aminated monoclinic HfO2(001), with 3.8 bridging NH2 and 3.8 bridging OH per nm², band of the symmetric N-H stretch of NH2 bonded to two Hf (4 modes per cell), 1.1 nm² supercell by r2SCAN+rVV10 (remark: such values missed their lab check in r2SCAN+rVV10) => harmonic wavenumber (intensity-weighted mean) 3475 cm-1, anharmonic wavenumber (Morse estimate) 3318 cm-1, harmonic wavenumber with D in place of H 2513 cm-1
melt-quenched amorphous InGaZnO4 (quench rate 3 K/ps), O atom (bonded to 2 In and 1 Ga at 1.90 to 2.13 Å), sample 4, generated by quenching, no defect introduced by r2SCAN with semicore states (remark: such values missed their lab check; a learned potential made the glass) => quadrupole coupling C_Q of ¹⁷O 5.68 MHz
P-doped SiGe (F-43m, 8.7×10²⁰ cm⁻³, 3.7% of Si sites substituted), ordered alloy, neutral dopants in a periodic supercell, undoped r2SCAN lattice parameters, without SOC by DFT-r2SCAN (remark: not checked against measurements) => number of free electrons per dopant 1
Ru substituting for one Cu atom at a depth of 1.0 Å in Al-terminated θ-CuAl2(001) by BEEF-vdW on rescaled rev-vdW-DF2 geometries (remark: the same calculation in rev-vdW-DF2 missed its lab check on pure metals) => substitution energy (Ru taken from solid Ru, Cu returned to solid Cu) -1.17 eV, segregation energy (from the like site 3.5 Å deep, negative if this site is favored) -0.13 eV
clean (110) surface of RuAl, N atom (in C6H15NSi; bonded to 2 C and Si) of reacted SiH3(NiPr2) (split into C6H15NSi (on Al and Ru) and 2 × H (on Ru)), surface coverage 1.00 nm⁻² by RPBE ΔSCF on r2SCAN+rVV10 geometries (remark: not checked against measurements; other products may be lower) => core-level N 1s binding-energy shift (relative to N bonded to 2 C and Si in gaseous SiH3(NiPr2), after adding the adsorbate-free surface's work function) -0.74 eV
4H-SiC (No. 186), C–O defect pair (C_{Si}–O_{C}), 4H polytype, charge 0, on the Si site with 4 C at 1.88 to 1.89 Å and the C site with 4 Si at 1.88 to 1.90 Å, atom: Si with 1 O at 1.83 Å and 3 C at 1.85 to 1.86 Å, 1.8 Å from the defect by r2SCAN ΔSCF (remark: such values missed their lab check; the frozen core may make Si's shifts 10 to 20% too large) => core-level Si 2p binding-energy shift (relative to the same site in the perfect crystal) 1.05 eV, core-level Si 2p binding-energy shift (relative to the mean over Si's sites in the perfect crystal) 1.07 eV, initial-state part of the Si 2p shift (relative to the same site in the perfect crystal) 0.97 eV, final-state (screening) part of the Si 2p shift (relative to the same site in the perfect crystal) 0.08 eV
WO3(001) (monoclinic, clean surface), ordered monolayer of the carboxylic acid C13H10O2 (R-COOH → RCOO* + H*, R = biphenyl-4-yl, H* on a surface anion), 1.84 molecules per square nanometre, with 1 in the computational cell by rev-vdW-DF2 (remark: this kind of calculation missed its lab check; such changes were mostly too negative; protons moved, so the layer isn't quite the equation's product) => change in work function on coating (the step in the vacuum level, with no band bending) -1.56 eV
monoclinic Ga2O3, Al–O defect pair (Al_{Ga}–O_{i}), charge +1, spin 1/2, on the Ga site with 6 O at a mean 2.00 Å, about C1 symmetry, nucleus: O with 1 O at 1.31 Å and 1 Al at 1.91 Å, part of the defect and with the most spin by PBEsol on HSE06 geometries => isotropic ¹⁷O hyperfine coupling a -24.2 MHz, axial ¹⁷O hyperfine coupling b (A∥ = a + 2b) -79.0 MHz, quadrupole coupling eQVzz/h of ¹⁷O 13.3 MHz, net spin on the atom (in its Voronoi cell) 0.448 electrons
AlN(10-10) surface with every top-layer Al capped by one NH2 and every top-layer N capped by one H, reaction N-AlCl2* + N2H4 → N-AlCl(NHNH2)* + HCl (co-reactant's ligand exchange; following N-H* + AlCl3 → N-AlCl2* + HCl; the grafted Al is bonded to one N and two NH2 of the surface), surface cell area 0.93 nm² by transition-state theory on HSE06-D3(BJ)//r2SCAN+rVV10 (remark: r2SCAN+rVV10 missed its lab check on barriers; a higher saddle may lie on the way; the products lie above the transition state) => log10 of the rate of crossing the barrier in s⁻¹ (from the gas at 1 Torr, per free site, 100 °C) -4.3, log10 of the rate of crossing the barrier in s⁻¹ (from the gas at 1 Torr, per free site, 200 °C) -3.3, log10 of the rate of crossing the barrier in s⁻¹ (from the gas at 1 Torr, per free site, 300 °C) -2.6, log10 of the rate of crossing the barrier in s⁻¹ (from the gas at 1 Torr, per free site, 400 °C) -2.1, log10 of the rate constant of crossing the barrier in s⁻¹ (from the adsorbed state, 100 °C) -1.4, log10 of the rate constant of crossing the barrier in s⁻¹ (from the adsorbed state, 200 °C) 1.3
Al3Ti (No. 139), randomly distributed Al vacancies, DO22 structure, 12.0 defects/100 lattice sites = 16% of Al positions by DFT-PBEsol (remark: the lattice partly rebuilt itself on relaxing; a cell changed shape, which a film might not allow; not fully relaxed) => root-mean-square displacement of the atoms from their lattice sites 0.64 Å, largest principal strain against the perfect crystal at equal volume (in any cell, uncertain by up to 2 points) 7.9 %
CNH2* → NH2* + C* on Rh(111) by r2SCAN+rVV10//rev-vdW-DF2 (remark: not checked against measurements; the slab's lower magnetic state isn't used) => reaction energy (each species adsorbed separately) 0.15 eV
the gas-phase dissociation AsHPh → AsPh + H by r2SCAN-D4//ωB97X-D3(BJ) (remark: not checked against measurements) => bond dissociation energy at 0 K 2.89 eV